Calculated properties

| Compound | System | Functional | Remark | Result |
|---|---|---|---|---|
| reaction ZrI* + H* → Zr* + HI* on Si-terminated ZrSi2(021) (axes c < a < b) | - | r²SCAN+rVV10//rev-vdW-DF2 | this method puts whole depositions too far uphill | reaction energy at infinite separation of the adsorbed species 2.64 eV |
| CH3NH2* dissociation into CH3* and NH2* on the Si/Ti-terminated Ti5Si3(0001) surface | - | optB88-vdW//rev-vdW-DF2 | not checked against measurements; the program warned about an electronic state | reaction energy at infinite separation of the adsorbed species -1.89 eV |
| *SiBr2I2 → *SiBrI2 + *Br on Mo5Si3(110) (Si-terminated) | - | optB88-vdW//rev-vdW-DF2 | not checked against measurements | reaction energy at infinite separation of the adsorbed species -0.41 eV |
| SiI2N(CH3)2* dissociation to SiIN(CH3)2* and I* on Mo/Si-terminated t-MoSi2(110) | - | RPBE//rev-vdW-DF2 | not checked against measurements; an adsorbate has partly split | reaction energy at infinite separation of the adsorbed species 0.17 eV |
| (101) face of α-cristobalite (SiO2) bearing 4.9 single silanols (≡Si–OH) per square nanometre | reaction O-InEt2* + H2O → O-InEt(OH)* + C2H6 (co-reactant's ligand exchange; following O-H* + InEt3 → O-InEt2* + C2H6; the grafted In is bonded to one O and one OH of the surface), 1.63 nm² supercell | RPBE//r²SCAN+rVV10 | not checked against measurements | reaction energy after byproduct desorption, relative to the separated reactants -0.65 eV; reaction energy ΔE at the best site sampled, with reactants and products at infinite separation -1.15 eV; relative energy of the adsorbed product state before desorption (separated reactants = 0) -0.58 eV; desorption energy E_des of the gaseous product -0.07 eV |
| HfSiO4 glass | reaction Si-O + HBr → Si-Br + H-O of one molecule with one Si-O bond, scission of a representative 1.6 Å bond, with 4 O around the attacked silicon and 2 Si subtending 131° at the leaving oxygen | PBE0-D3(BJ) on r²SCAN+rVV10 geometries | the same calculation in r2SCAN+rVV10 missed its lab check on reaction energies; a learned potential made the glass; the search is unsure in glasses with a metal; the molecule splits at another bond first; the attacked bond doesn't fully break | product-state energy with the free molecule plus empty glass as the zero of energy (negative = more stable) 1.52 eV |
| reaction TaHCp2(NH)* → TaCp2(NH)* + H* on N-terminated ε-TaN(10-11) | - | optB88-vdW//rev-vdW-DF2 | this method puts whole depositions too far uphill | reaction energy at infinite separation of the adsorbed species -0.51 eV |
| Al(N(CH3)2)2Cl(ad) → Al(N(CH3)2)2(ad) + Cl(ad) on Ni2Al3(10-11) (Al-terminated) | - | RPBE//rev-vdW-DF2 | this method puts whole depositions too far uphill | reaction energy at infinite separation of the adsorbed species 0.30 eV |
| amorphous Ga2O3 | reaction Ga-O + HF → Ga-F + H-O of one molecule with one Ga-O bond, at one 2.01 Å bond picked as typical, with the attacked Ga bonded to 6 O, and the leaving O to 3 Ga at angles of 107° and 131° to the bond | r²SCAN+rVV10 | this method missed its lab check on reaction energies; a learned potential made the glass; other bonds change too; the search is unsure in glasses with a metal; the molecule falls apart with no barrier; the attacked bond doesn't fully break | product-state energy with the free molecule plus empty glass as the zero of energy (negative = more stable) -0.45 eV |
| Cl-terminated Si(100)-(2×1) (one Cl per dimer atom) | etch step (*Si)SiCl3 + H2O(g) → *SiH + SiCl3(OH)(g) (H2O breaking the last Si-Si back bond; once the site has reacted with 2 Cl2), 1.18 nm² surface cell | HSE06-D3(BJ)//r²SCAN+rVV10 | not checked against measurements; includes the strain of a crowded layer; may include the relief of strain in an etched pit | reaction energy ΔEr (free reactants → free products) -2.80 eV; relative energy of the adsorbed product state (separated reactants = 0) -3.27 eV; desorption energy of the gas-phase product 0.48 eV |
| HCOOH* → COOH* + H* on Ru(0001) precovered with 5.9 CH3/nm² | surface cell area 1.02 nm² | r²SCAN+rVV10//rev-vdW-DF2 | not checked against measurements | reaction energy at infinite separation of the adsorbed species -0.89 eV |
| InSb (110) surface, otherwise clean | reaction H* + H* → H2(g) (recombinative desorption) at two bonded surface atoms (In-H and Sb-H), 1.80 nm² surface cell | RPBE//r²SCAN+rVV10 | not checked against measurements | reaction energy to the separated products -0.58 eV; reaction energy to the adsorbed products, before desorption -0.54 eV; E_des of the gaseous product -0.04 eV |
| TaBr(ad) → Ta(ad) + Br(ad) on the Si-terminated TaSi2(10-12) slab pre-dosed with 3.9 Cl per nm² | surface cell area 1.53 nm² | rev-vdW-DF2 | this method puts whole depositions too far uphill; the layer rearranges into a higher form than its reference, and a lower one may exist; an adsorbed state may be short-lived | reaction energy at infinite separation of the adsorbed species 1.31 eV |
| elementary step HfNF2* → HfNF* + F* at the Hf/N-terminated (100) surface of HfN | - | optB88-vdW//rev-vdW-DF2 | this method puts whole depositions too far uphill | reaction energy at infinite separation of the adsorbed species 0.29 eV |
| reaction Ru(dmbd)(CO)2* → Ru(CO)2* + dmbd* on Al/Ru-terminated RuAl(110) | dmbd: 2,3-dimethylbutadiene | rev-vdW-DF2 | this method puts whole depositions too far uphill | reaction energy at infinite separation of the adsorbed species -0.16 eV |
| InGaZnO4 glass | reaction Zn-O + HBr → Zn-Br + H-O of one molecule with one Zn-O bond, single representative site, bond length 2.01 Å, nearest neighbors 4 O for the attacked Zn and 2 Zn and 2 In for the leaving O, whose other bonds lie at 107°, 118° and 127° to the breaking bond | r²SCAN on r²SCAN+rVV10 geometries | the same calculation in r2SCAN+rVV10 missed its lab check on reaction energies; a learned potential made the glass; other bonds change too; the search is unsure in glasses with a metal; the molecule falls apart with no barrier | product-state energy with the free molecule plus empty glass as the zero of energy (negative = more stable) 1.47 eV |
| the reaction Ir(CH2CHCH2)(CO)2* → Ir(CO)2* + CH2CHCH2* on Ir(100) | - | optB88-vdW//rev-vdW-DF2 | this method puts whole depositions too far uphill | reaction energy at infinite separation of the adsorbed species -0.36 eV |
| PFO(ads) → PO(ads) + F(ads) on the Co(0001) surface | - | rev-vdW-DF2 | not checked against measurements | reaction energy at infinite separation of the adsorbed species -0.06 eV |
| reaction Zr(C2H5)CpCl2* → Zr(C2H4)CpCl2* + H* on Al-terminated D023-ZrAl3(110) | - | rev-vdW-DF2 | this method puts whole depositions too far uphill; a bond is so stretched that an adsorbate may be little more than its pieces | reaction energy at infinite separation of the adsorbed species -0.03 eV |
| ZnSnO3 glass | reaction Sn-O + NH3 → Sn-NH2 + H-O of one molecule with one Sn-O bond, single site picked for low TS energy, d(Sn–O) = 1.96 Å, attacked Sn coordination 5 O, leaving O coordination 1 Sn + 2 Zn, angles to the bond at that O = 110°, 112° | PBE0-D3(BJ) on r²SCAN+rVV10 geometries | the same calculation in r2SCAN+rVV10 missed its lab check on reaction energies; a learned potential made the glass; other bonds change too; the search is unsure in glasses with a metal; the attacked bond doesn't fully break; includes a lasting rearrangement of the glass | product-state energy with the free molecule plus empty glass as the zero of energy (negative = more stable) 0.37 eV |
| *AlH2I → *AlH2 + *I on NiAl(100) (Al-terminated) | - | RPBE//rev-vdW-DF2 | this method puts whole depositions too far uphill | reaction energy at infinite separation of the adsorbed species -0.43 eV |
| Ta(110) with 3.3 Cl per nm² on its terrace | etch step *TaCl2 + *Cl → TaCl3(g) (the Ta is an adatom, and takes Cl from the terrace), 1.23 nm² cell | rev-vdW-DF2//r²SCAN+rVV10 | not checked against measurements; other bonds change too | reaction energy to the separated products 5.17 eV; reaction energy to the adsorbed products, before desorption 0.21 eV; desorption energy (E_des) of the gas-phase product 4.96 eV; ΔE_des of the volatile product from its most stable adsorbed configuration located 4.86 eV |
| CF4(ads) → CF3(ads) + F(ads) on the Rh(100) surface | - | rev-vdW-DF2 | not checked against measurements | reaction energy at infinite separation of the adsorbed species -0.43 eV |
| surface step Pt(CH3)2(CO)2* + O* → Pt(CH2)(CH3)(CO)2* + OH* on the (111) face of platinum | - | rev-vdW-DF2 | this method puts whole depositions too far uphill; a bond is so stretched that an adsorbate may be little more than its pieces; a ligand is bound by another atom than usual | reaction energy at infinite separation of the adsorbed species -0.28 eV |